| Compound | Functional | Remark | Density of states N(E) averaged over approximately EF ± 0.4 eV [states/eV per atom] |
|---|---|---|---|
| inverse perovskite Sc3AlC | r2SCAN | doubtful: the average over energy may be far from the value at the Fermi level itself, and can even change the other way | 0.267 |